Simulation summary

Task: estimate the HSE06 at r2SCAN's lattice result for the (Zn_Si–F_i) defect complex in Si (charge state 0, Cs symmetry).
Answer: F–Si bond length at the defect (64-site supercell, single k-point) 1.642 angstrom